Crystal  Method  Remark  Result
Ia-3 Ho2O3(110) on Fm-3m ZrO2(110)  r²SCAN+rVV10 with HSE06 band edges  4f levels left out  VBM of Ho2O3 relative to ZrO2 -0.352 eV; CBM of Ho2O3 relative to ZrO2 0.189 eV
Fm-3m NaI(100) on I4/mmm Ca4P2O(001)  r²SCAN+rVV10  -  work of separation W_sep 0.740 J m⁻²; shortest interatomic distance across the interface 3.00 angstrom; interface dipole potential step ΔV 0.603 eV
RuO2(100) (P4_2/mnm) grown on NbB2(10-11) (P6/mmm), lattice match 2  r²SCAN+rVV10  -  work of separation W_sep 3.04 J m⁻²; shortest interatomic distance across the interface 1.45 angstrom; contact potential difference Φ(RuO2) − Φ(NbB2) 1.36 eV
ScPO4(100) (I4_1/amd) grown on Si(111) (Fd-3m)  r²SCAN+rVV10  -  shortest interatomic distance across the interface 1.83 angstrom
Li2O(111) (Fm-3m)/WS2(0001) (P6_3/mmc) heterointerface  r²SCAN+rVV10 with HSE06 band edges  -  VBM of Li2O relative to WS2 0.159 eV; CBM of Li2O relative to WS2 5.32 eV
Sr3P2O8(0001) (R-3m) grown on SnSe(100) (Pnma)  r²SCAN+rVV10  -  work of separation W_sep 0.464 J m⁻²; shortest interatomic distance across the interface 3.06 angstrom; interface dipole potential step ΔV -1.05 eV
In0.25Ga0.75N/Al0.6875Ga0.3125N on GaN(10−10)  HSE06 + SOC  -  CBM of Al0.6875Ga0.3125N relative to In0.25Ga0.75N 1.27 eV; calculated band gap of In0.25Ga0.75N 2.43 eV; calculated band gap of Al0.6875Ga0.3125N 4.28 eV
Pt(110) (Fm-3m) grown on LaGaO3(100) (Pnma), lattice match 2  r²SCAN+rVV10  this method failed a lab check: work of separation  work of separation W_sep 1.97 J m⁻²